Crystal & Symmetry & Theory & Result \\
\hline
Cs$_2$LiIrH$_6$ & P$\bar{3}$m1, #164 & r²SCAN & DOS effective mass m$_d$* of the conduction band 1.7 mₑ; N$_C$ (300 K) 5.6e+19 cm⁻³; energy of the next conduction band above the lowest one 0.95 eV; hole effective mass 18 mₑ; valence-band density-of-states effective mass 22 mₑ; effective density of states in the valence band at 300 K 2.6e+21 cm⁻³ \\
(Cl$_3$)(AsF$_6$) & P2$_1$/c, #14 & r²SCAN+rVV10 & DOS effective mass m$_d$* of the conduction band 18 mₑ; N$_C$ (300 K) 1.9e+21 cm⁻³; energy of the next conduction band above the lowest one 0.00 eV; hole effective mass 20 mₑ; valence-band density-of-states effective mass 13 mₑ; effective density of states in the valence band at 300 K 1.1e+21 cm⁻³ \\
UY2Na3Se6 & C2/m & r²SCAN+rVV10 & DOS effective mass m$_d$* of the conduction band 0.73 mₑ; N$_C$ (300 K) 1.6e+19 cm⁻³; separation between the lowest conduction band and the next one of the same spin 0.41 eV; energy offset to the CBM of the other spin channel 0.18 eV; hole effective mass 16 mₑ; valence-band density-of-states effective mass 9.3 mₑ \\
Ga$_4$GeSe$_7$ & Pc, #7 & r²SCAN+rVV10 & DOS effective mass m$_d$* of the conduction band 0.34 mₑ; N$_C$ (300 K) 4.9e+18 cm⁻³; energy of the next conduction band above the lowest one 0.13 eV; hole effective mass 2.3 mₑ; valence-band density-of-states effective mass 3.8 mₑ; effective density of states in the valence band at 300 K 1.8e+20 cm⁻³ \\
InCrAsO$_6$ & P4$_2$nm, #102 & r²SCAN+U & DOS effective mass m$_d$* of the conduction band 5.7 mₑ; N$_C$ (300 K) 3.4e+20 cm⁻³; separation between the lowest conduction band and the next one of the same spin 0.00 eV; energy offset to the CBM of the other spin channel 1.85 eV; hole effective mass 2.7 mₑ; valence-band density-of-states effective mass 2.7 mₑ \\
CsSnAs & C2/m, #12 & r²SCAN+rVV10 & DOS effective mass m$_d$* of the conduction band 0.24 mₑ; N$_C$ (300 K) 2.9e+18 cm⁻³; energy of the next conduction band above the lowest one 0.99 eV; hole effective mass 0.064 mₑ; valence-band density-of-states effective mass 0.18 mₑ; effective density of states in the valence band at 300 K 1.8e+18 cm⁻³ \\
Ca2MnAs2 & Cmc21 & r²SCAN & DOS effective mass m$_d$* of the conduction band 0.67 mₑ; N$_C$ (300 K) 1.4e+19 cm⁻³; separation between the lowest conduction band and the next one of the same spin 0.27 eV; hole effective mass 1.7 mₑ; valence-band density-of-states effective mass 2.7 mₑ; effective density of states in the valence band at 300 K 1.1e+20 cm⁻³ \\
K$_2$NaGaO$_3$ & Cmme, #67 & r²SCAN & DOS effective mass m$_d$* of the conduction band 0.39 mₑ; N$_C$ (300 K) 6e+18 cm⁻³; energy of the next conduction band above the lowest one 2.42 eV; hole effective mass 4.7 mₑ; valence-band density-of-states effective mass 4.9 mₑ; effective density of states in the valence band at 300 K 2.7e+20 cm⁻³ \\
SrMnPu$_2$N$_4$ & Cmcm, #63 & r²SCAN & DOS effective mass m$_d$* of the conduction band 13 mₑ; N$_C$ (300 K) 1.2e+21 cm⁻³; separation between the lowest conduction band and the next one of the same spin 0.00 eV; hole effective mass 7.0 mₑ; valence-band density-of-states effective mass 13 mₑ; effective density of states in the valence band at 300 K 1.2e+21 cm⁻³ \\
Cs$_3$Pb$_2$Br$_3$Cl$_4$ & Immm, #71 & r²SCAN+rVV10 & DOS effective mass m$_d$* of the conduction band 0.92 mₑ; N$_C$ (300 K) 2.2e+19 cm⁻³; energy of the next conduction band above the lowest one 0.16 eV; hole effective mass 0.35 mₑ; valence-band density-of-states effective mass 0.76 mₑ; effective density of states in the valence band at 300 K 1.7e+19 cm⁻³ \\
SrAg(SO$_4$)$_2$ & P$\bar{1}$, #2 & r²SCAN & DOS effective mass m$_d$* of the conduction band 14 mₑ; N$_C$ (300 K) 1.3e+21 cm⁻³; separation between the lowest conduction band and the next one of the same spin 4.62 eV; hole effective mass 7.3 mₑ; valence-band density-of-states effective mass 7.5 mₑ; effective density of states in the valence band at 300 K 5.1e+20 cm⁻³ \\
SrZnSnF$_6$ & P312, #149 & r²SCAN & DOS effective mass m$_d$* of the conduction band 0.70 mₑ; N$_C$ (300 K) 1.5e+19 cm⁻³; energy of the next conduction band above the lowest one 1.70 eV; hole effective mass 1.4 mₑ; valence-band density-of-states effective mass 2.0 mₑ; effective density of states in the valence band at 300 K 7.3e+19 cm⁻³ \\
Ba$_3$Sr$_3$Sb$_4$As$_2$ & P$\bar{6}$2m, #189 & r²SCAN+rVV10 & DOS effective mass m$_d$* of the conduction band 0.49 mₑ; N$_C$ (300 K) 8.6e+18 cm⁻³; energy of the next conduction band above the lowest one 0.20 eV; hole effective mass 0.67 mₑ; valence-band density-of-states effective mass 1.1 mₑ; effective density of states in the valence band at 300 K 2.8e+19 cm⁻³ \\
K$_2$NaYCl$_6$ & P2$_1$/c, #14 & r²SCAN+rVV10 & DOS effective mass m$_d$* of the conduction band 14 mₑ; N$_C$ (300 K) 1.3e+21 cm⁻³; energy of the next conduction band above the lowest one 0.00 eV; hole effective mass 16 mₑ; valence-band density-of-states effective mass 17 mₑ; effective density of states in the valence band at 300 K 1.8e+21 cm⁻³ \\
NaSrInAs$_2$ & C2/m, #12 & r²SCAN+rVV10 & DOS effective mass m$_d$* of the conduction band 0.11 mₑ; N$_C$ (300 K) 9.7e+17 cm⁻³; energy of the next conduction band above the lowest one 0.70 eV; hole effective mass 0.43 mₑ; valence-band density-of-states effective mass 1.2 mₑ; effective density of states in the valence band at 300 K 3.2e+19 cm⁻³ \\
SrMg$_2$Sb$_2$ & P$\bar{3}$m1, #164 & r²SCAN+rVV10 & DOS effective mass m$_d$* of the conduction band 1.2 mₑ; N$_C$ (300 K) 3.1e+19 cm⁻³; energy of the next conduction band above the lowest one 1.14 eV; hole effective mass 0.49 mₑ; valence-band density-of-states effective mass 1.0 mₑ; effective density of states in the valence band at 300 K 2.7e+19 cm⁻³ \\